With r2SCAN, we obtain for Hf5Nb3 [#166] an E_form of 0.06 eV/atom.
With r2SCAN+rVV10, we obtain for Ba3Bi2 [#62] an E_form of -1.16 eV/atom.
Calculations on Ti2Ni3As4 [#6] with r2SCAN+rVV10 yield an E_form of -0.63 eV/atom.
With r2SCAN+U, we obtain for vanadium dioxide [#87] an E_form of -2.45 eV/atom. As measured, V2O4 (alpha, P21/c) has a formation enthalpy of -1427.2 kJ/mol (298 K).
Calculations on SrScO [#10] (spin polarisation off) with r2SCAN yield an E_form of -2.09 eV/atom.
Calculations on NiTe3 [#148] with r2SCAN+rVV10 yield an E_form of -0.10 eV/atom.
With r2SCAN+rVV10, we obtain for Ge5C2F2 [#1] an E_form of -0.65 eV/atom.
Calculations on Zn2Ga3Ge5 [#13] with r2SCAN yield an E_form of 0.05 eV/atom.
With r2SCAN, we obtain for InAlSnO4 [Pc] an E_form of -2.17 eV/atom.
Calculations on Zn3O [#5] with r2SCAN yield an E_form of -0.78 eV/atom.
Calculations on PdTe5 [#10] with r2SCAN+rVV10 yield an E_form of -0.14 eV/atom.
With r2SCAN, we obtain for Ca2Pd5Au2Bi [#127] an E_form of -0.58 eV/atom.
Calculations on Sr3YSb3 [#161] (spin polarisation off) with r2SCAN yield an E_form of -1.32 eV/atom.
With r2SCAN+U, we obtain for Cr2ReO6 [#136] an E_form of -2.14 eV/atom.
With r2SCAN, we obtain for Sr2HfVC2N2 [#194] an E_form of -0.84 eV/atom.
With r2SCAN+rVV10, we obtain for SrGe4 [P-3m1] an E_form of -0.33 eV/atom.